Simulation summary

Compound & Symmetry & System & Theory & Remark & Result \\
\hline
amorphous SiO2 with 4.1 OH per nm² & - & etch step (*O)SiF3 + Cl2(g) → *OCl + SiClF3(g) (Cl2 breaking the last Si-O back bond; once the site has reacted with 2 HF), at the Si that starts bonded to F at 1.56, F at 1.57, F at 1.57 and O at 1.60 Å, whose 1.60 Å bond breaks, 1.45 nm² cell & HSE06-D3(BJ)//r2SCAN+rVV10 & not checked against measurements; one patch of a glass that a learned potential made; one site of one small amorphous model; the surface is metastable, as it has a lower form & E_ads = E(surface + reactant) − E(surface) − E(reactant) -0.27 eV; ΔE_rxn with reactants and products at infinite separation 1.53 eV; rxn energy (sep. reactants → sep. products, best site found) 1.44 eV; reaction energy before product desorption (relative to isolated reactants) 1.35 eV; E_des of the gaseous product 0.18 eV \\
wurtzite aluminum nitride & P63mc & Sc-Ti pair (Sc_Al–Ti_Al), global-minimum configuration found for each charge state & DFT-HSE06 & not checked against measurements & defect relaxation volume for q = 0 11.4 Å3; dE_f/dε for biaxial strain in the (001) plane, tension positive, q = 0 -335 meV/%; strain derivative of the defect formation energy for uniaxial stress along [100] (tensile strain positive), charge state 0, minimum over defect orientations -132 meV/%; highest slope of formation energy vs. tensile strain among defect orientations, uniaxial stress along [100], charge 0 -112 meV/% \\
amorphous Ga-Zn oxide (Ga:Zn = 1:5) & - & O atom (bonded to 1 Ga and 2 Zn; to 1 Ga and 3 Zn without the defect; 2.84 Å from the defect) at an O vacancy (charge 0; the missing O was bonded to 1 Ga and 3 Zn; nearest metals Zn at 1.6 Å, Ga at 1.6 Å, Zn at 2.4 Å, Zn at 2.4 Å and Ga at 3.2 Å) & LAK on r2SCAN geometries & such values missed their lab check; a learned potential made the glass & ¹⁷O quadrupolar coupling constant C_Q 5.18 MHz \\
Rh(CH3C(O)CHC(CH2)O)(CO)2(ads) → Rh(CO)2(ads) + CH3C(O)CHC(CH2)O(ads) on Rh(100) & - & - & rev-vdW-DF2 & this method missed its lab check & barrier height from the adsorbed reactant to the transition state 0.44 eV \\
β-Si3N4(0001) surface with 6.0 NH2 and 6.0 NH groups per nm² & - & O atom (in a molecule with no bond to the surface; bonded to C; one of 6 alike) of intact adsorbed dicobalt hexacarbonyl tert-butylacetylene, surface coverage 0.67 nm⁻² & r2SCAN ΔSCF on r2SCAN+rVV10 geometries & its lab check passed, but had no case like this; less sure, as electrons probably drifted into a level that the hole pulls down & O 1s BE (vs. E_vac of the adsorbate-free surface, one-point calibration to experiment) 538.51 eV \\
amorphous Ga-Zn oxide (Ga:Zn = 2:1) & - & Zn atom (bonded to 4 O at 1.93 to 2.03 Å), defect-free, quenched sample 8 & LAK on r2SCAN geometries & such values missed their lab check; a learned potential made the glass & ⁶⁷Zn quadrupole coupling constant (C_Q) 11.0 MHz \\
splitting of surface-bound SiBrI into surface-bound SiI and one bromine adatom on the silicon/titanium-terminated (131) face of C54 TiSi2 (a-axis shortest, c-axis longest) & - & - & rev-vdW-DF2 & further bonds break past the saddle & TS imaginary mode frequency with a frozen slab (absolute value) 8 cm-1; net charge on the adsorbate at the saddle point (Bader partitioning) -0.77 e \\
amorphous InGaZnO4 of low density (5.53 g/cm³) & - & O vacancy holding one H (charge 0; as H on metal; the missing O was bonded to 4 In; nearest metals In at 2.2 Å, In at 2.3 Å, In at 2.6 Å, In at 2.7 Å and Ga at 3.6 Å) & DFT-r2SCAN & not checked against measurements; a learned potential made the glass; this form is never the stable one in HSE06 & rms EPR linewidth ΔB_rms (whole pattern, In, Ga and H hyperfine structure) 655.3 mT; rms width of the whole ESR spectrum from In, Ga and H hyperfine coupling with the dominant nucleus omitted 32.9 mT; fractional spin participation ratio in a supercell of approximately 170 atoms 0.026 \\
Al0.5Ga0.5N(0001) with H covering the rest of the surface & - & reaction CH3* + H* → CH4(g) (recombinative desorption) at two neighbouring top atoms (Ga-CH3 and Ga-H), 3/4 of top-layer atoms capped by H, 1.02 nm² supercell & rev-vdW-DF2//r2SCAN+rVV10 & r2SCAN+rVV10 missed its lab check on barriers; one random arrangement of the alloy & reaction barrier 2.22 eV; reverse activation energy relative to the adsorbed products 0.46 eV \\
HF2⁻-mediated Ge–Si bond scission in the SiGe model cluster GeH2F-SiH3 in water & - & extra explicit waters: 3, etchant: 1 M, mechanism: associative & PBE0-D3(BJ)/SMD//B3LYP-D4 & this method missed its lab check; in ωB97M-V/SMD it lies below a neighboring minimum, so is no barrier from that side & free energy of TS3 with respect to the isolated reactants at 25 °C for Ge–F bond formation with 2 hydrogen transfers 147.4 kJ/mol \\
MnCl2 (10-14) & - & reaction Mn* + SMe2(g) → Mn(SMe2)* at a top Mn atom (originally bonded to 5 Cl), 1.58 nm² surface cell & HSE06-D3(BJ)//r2SCAN+rVV10 & not checked against measurements & reaction energy of ligand uptake -1.00 eV \\
SiI2OC(CH3)(CHC(CH3)(O)) adsorbed on Co/Si-terminated CoSi2(110) & - & - & rev-vdW-DF2 & - & longest C–C bond in the adsorbed species 1.53 Å; maximum C-O bond length within the adsorbate 1.43 Å; intra-adsorbate O–Si bond length 1.65 Å; maximum Si-I bond length within the adsorbate 2.83 Å \\
hydroxylated rutile SnO2(110), with 4.7 terminal OH and 4.7 bridging OH per nm² & - & ordered monolayer of the aminosilane C22H49NSi (O-H* + R-SiMe2(NMe2) → O-SiMe2R* + HNMe2, R = octadecyl) & rev-vdW-DF2 & not checked against measurements; sensitive to the slab's thickness; a small difference, which magnifies errors & differential reaction energy per molecule from 2.33 to 3.11 molecules/nm² (negative = favorable) -0.6 eV \\
amorphous oxide with a metal composition of In:Ga:Zn = 3:1:1 & - & In atom (bonded to 5 O; 3.71 Å from the defect) at an O vacancy with one H 2.9 Å away (charge -1; as H on metal; the missing O was bonded to 2 In, 1 Ga and 1 Zn; the metals nearest to the vacant site are In at 1.4 Å, Ga at 1.7 Å, In at 2.5 Å, Zn at 2.5 Å and In at 3.6 Å) & DFT-r2SCAN & not checked against measurements; a learned potential made the glass; metals trap two of the electrons, and in HSE06 such forms are almost never as stable as charge +1; without the cell's charged background, about 0.2 eV higher per unit of positive charge; with the core hole its sign may differ & In 1s binding energy shift in the initial-state approximation, relative to the In mean in the pristine film 0.24 eV; In 1s binding energy shift in the initial-state approximation, relative to the same atom without the defect 0.05 eV \\
bare α-Al2O3 (0001) substrate & - & Al atom (bonded to 3 N, and to 3 O of the surface) of intact adsorbed Al(NMe2)3, surface coverage 0.73 nm⁻² & PBEsol ΔSCF on r2SCAN+rVV10 geometries & not checked against measurements; partly dissociated, with a bond stretched by over 18% & core-level Al 2p3/2 binding-energy shift (relative to Al bonded to 3 N in gaseous Al(NMe2)3) 0.99 eV \\
amorphous In2O3 & - & O atom (bonded to 4 In at 2.09 to 2.45 Å), non-defective cell, melt-quench realization 7 & r2SCAN with semicore states & such values missed their lab check; a learned potential made the glass; the sign means little, as η is near 1 & ¹⁷O quadrupolar coupling constant C_Q -2.74 MHz \\
coherently strained Si on Si0.75Ge0.25(001) & - & Si atom (bonded to 3 Si at 2.35 to 2.37 Å and 1 Ge at 2.40 Å; 2.4 Å from the defect's centre; 7.6 Å into the Si0.75Ge0.25 from the other interface) at interstitial H (charge -1; 7.7 Å into the Si0.75Ge0.25 from the interface) in a stack & HSE06 ΔSCF & atoms' shifts narrowly missed their lab check; one small model of the interface; the frozen core made Si's shifts 12% too large in test molecules & Si 2p binding energy minus its average over interior sites of the Si0.75Ge0.25 without the defect -0.33 eV \\
interstitial H near the interface of Si2N2O on Si(001) & - & 8.4 Å into the Si from interface 1, bonded to 2 Si at charge +1, bonded to 1 Si at charge -1, Fermi level at the VBM of Si, against H2 molecules & DFT-r2SCAN & one site in one model; not checked against measurements & defect formation energy E_f for q = +1 1.02 eV; defect formation energy E_f for q = 0 1.68 eV; defect formation energy E_f for q = -1 2.21 eV \\
(2×1)-reconstructed Si0.5Ge0.5(100) with each dimer atom capped by a single H & - & Zn atom (in C2H5Zn; bonded to C, and to Si of the surface) of the adsorbed product of the step Si-H* + ZnEt2 → Si-ZnEt* + C2H6, surface coverage 0.82 nm⁻² & HSE06 ΔSCF on r2SCAN+rVV10 geometries & not checked against measurements; one random arrangement of the alloy; the product may have lower forms & ΔE_B(Zn 2p3/2) relative to Zn bonded to 2 C in gas-phase DEZ -1.30 eV \\
tantalum metal & Im-3m & S at an interstitial site, 1 bar S2 atmosphere, in the absence of compound formation & PBEsol on rescaled r2SCAN geometries & not checked against measurements; beyond the dilute limit, so only a formal value & log10 of the sulfur solubility (atoms per host atom) at 100 °C 7.7; log10 of the sulfur solubility (atoms per host atom) at 400 °C 2.1; log10 of the sulfur solubility (atoms per host atom) at 800 °C -0.4 \\
4H-silicon carbide & - & Sc-Si pair (Sc_Si–Si_C), global-minimum configuration found for each charge state & DD-r2SCAN & not checked against measurements & defect relaxation volume for q = 0 23.1 Å3; dE_f/dε for biaxial strain in the (001) plane, tension positive, q = 0 -856 meV/%; strain coefficient of the formation energy for uniaxial stress along [100], tension positive, charge state q = 0 -341 meV/% \\
β-ZrF4(100) with one added ZrF4 unit & - & reaction Zr* + 4 F* + 4 Ga(NMe2)3(g) → Zr(NMe2)4(g) + 4 GaF(NMe2)2(g) at the added Zr atom (originally bonded to 6 F), 1.54 nm² cell & rev-vdW-DF2//r2SCAN+rVV10 & r2SCAN+rVV10 missed its lab check on which materials etch & net reaction energy per atom removed 3.27 eV \\
β-gallia & - & S-vacancy pair (S_O–Vac_Ga), 4 O around the Ga site (mean 1.84 Å) and 3 Ga around the O site (mean 1.87 Å), M = 0 μ_B for charge +3, 1 μ_B for charge +2 & DFT-r2SCAN & it has rearranged away from the named sites; the same atoms are lower as another defect; one charge is never the lowest (negative U); one vibration describes it poorly; the host also self-traps holes; such barriers missed their lab check, and real ones can be far lower & hole capture barrier E_b (classical, CCD, initial charge state q = +2) 0.17 eV \\
amorphous In-Ga oxide (In:Ga = 2:1) & - & O atom (neighbours Ga at 1.87 Å (which has 4 O), Ga at 1.91 Å (4 O), In at 2.33 Å (6 O), In at 2.37 Å (7 O); 3.96 Å from the defect) at an O vacancy (charge 0; the missing O was bonded to 3 In and 1 Ga; nearest metals In at 2.0 Å, In at 2.1 Å, In at 2.1 Å, Ga at 2.3 Å and Ga at 4.0 Å) & DFT-r2SCAN & such values missed their lab check; a learned potential made the glass; it may ionize in a larger cell & ¹⁷O quadrupolar coupling constant C_Q -3.99 MHz; asymmetry parameter η of the electric field gradient tensor 0.13 \\
diamond cubic silicon & - & substitutional Ag dopant, charge +1, spin 1, about Cs symmetry, nucleus: Si with 3 Si at 2.33 to 2.36 Å and 1 Ag at 2.47 Å, 4.12 Å from the atom with the most spin, mean of 2 alike & DFT-HSE06 & the ground state is unsure; the isotropic part lacks core polarization & smallest-magnitude principal value of the ²⁹Si hyperfine tensor -25.8 MHz; ²⁹Si hyperfine parameter A_2 (principal values ordered by magnitude) -26.6 MHz; ²⁹Si A-tensor eigenvalue of greatest magnitude -78.3 MHz \\
ZrSiO4 & I41/amd & Al on Si's site, charge +1, spin 1, about C2 symmetry, nucleus: O with 1 Al at 1.79 Å and 2 Zr at 2.23 to 2.38 Å, with the most spin, mean of 2 alike & DFT-HSE06 & a lower, rearranged state exists & p-orbital spin population in the atom's PAW sphere 0.675 electrons \\
cobalt aluminide & Pm-3m & [001] shear on (110) at fixed hydrostatic p = 8 GPa, other σ_ij relaxed, σ and ε taken with respect to the unsheared state at p & DFT-r2SCAN & run without spin, though a magnetic state lies lower at the highest stress & lowest Christoffel eigenvalue ρv² over all propagation directions at 24.5% shear strain 9.2 GPa \\
cubic zinc telluride & - & Cl-H pair (Cl_Te–H_i), global-minimum configuration found for each charge state & DFT-HSE06 & the pair may not be bound; not checked against measurements & Ω_rel for q = +2 with E_F at the valence-band maximum 30.5 Å3; relaxation volume (charge state +2, electron reservoir at the CBM) 65.5 Å3; lowest (most negative or least positive) strain derivative of the formation energy among defect orientations, (001) biaxial tension, charge state +2, Fermi level at the valence band maximum -86 meV/%; maximum dE_f/dε over defect orientations for biaxial tensile strain in the (001) plane, q = +2, E_F at the VBM -80 meV/%; dE_f/dε for uniaxial stress ∥ [110] (ε > 0 in tension, q = +2, E_F = E_VBM, min. over orientations) -51 meV/%; upper limit over orientations of the formation energy vs. tensile strain slope, uniaxial stress along [110], charge +2, Fermi energy at the valence band edge -34 meV/% \\
F-terminated m-HfO2(-111) (18.3 F nm⁻²) & - & ligand transfer F* + CH3COOH → CH3COO* + HF, which hands CH3COO to a top Hf atom (originally bonded to 5 F and 3 O), 1.31 nm² surface cell & HSE06-D3(BJ)//r2SCAN+rVV10 & not checked against measurements; other bonds change too; the ligand ends on another atom; the starting site has a lower form; the surface is metastable, as it has a lower form & ΔE (separated reactants → separated products) -0.75 eV \\
freestanding Hf0.5Zr0.5O2 membrane with (100) faces and 8 cation layers, derived from the tetragonal P42/nmc polymorph & - & cations ordered in alternating Hf and Zr planes, 1 H2O added to each face of the 37 Å² surface cell, Miller indices for a 3.6 × 3.6 × 5.2 Å cell & r2SCAN+rVV10 & not checked against measurements; it may have no barrier to the lower form; only metastable & surface stress σ_s parallel to the 5.18 Å side of the cell (+ tensile, − compressive) -1.46 N/m; surface stress σ_s perpendicular to the 5.18 Å cell vector (negative if compressive) 1.76 N/m; absolute in-plane shear surface stress parallel to the 5.18 Å cell edge 0.86 N/m \\
third transition state in the aqueous cleavage of the Si-O bond of SiF3-OAl(OH)3⁻ (a cluster model of a silicate of Al) by acid hydrolysis with H3O⁺ & - & 3 further explicit waters, etchant at 1 mol/L, associative path; at this point: Si-O breaks & ωB97M-V/SMD//B3LYP-D4 & - & Wiberg bond order between the central Si and the leaving O 0.07; net atomic charge of the silicon centre from intrinsic atomic orbitals 2.10 e; leaving O atom charge (IAO) -0.95 e \\
one Mo atom adsorbed on two epitaxial Mo monolayers constrained to the in-plane lattice of their Ru(0001) substrate & - & - & r2SCAN+rVV10 & probably depends on the cell's size; the added element's arrangement is assumed & shortest adatom–Mo bond length at the saddle point of the hop with the lowest activation energy 2.38 Å; adatom height at the transition state of the easiest hop, relative to the clean surface's outermost atom 1.80 Å; Bader charge at the transition state for the most favourable hop -0.01 e; absolute Hirshfeld spin moment of the adatom at the saddle point of the easiest hop 0.00 Bohr magnetons \\